First-principles data

* Y$_4$Al$_3$GaO$_{12}$ [P$\bar{1}$]: SCAN0 calculated band gap 8.64 eV
* Ra$_2$GeO$_4$ [I4/mmm], (100) slab, 10.1 Å thick film: DFT-HSE06 calculated band gap 2.15 eV